Computed values

## Pb/CdSe(10-10) Schottky junction
r2SCAN with HSE06 band edges results
remark: this method failed a lab check: a barrier's change between two contacts on one III–V crystal; this method failed a lab check: a barrier's change between two nitrides or other such compounds on Si or Ge
φBn: -0.171 eV
φBp: 1.59 eV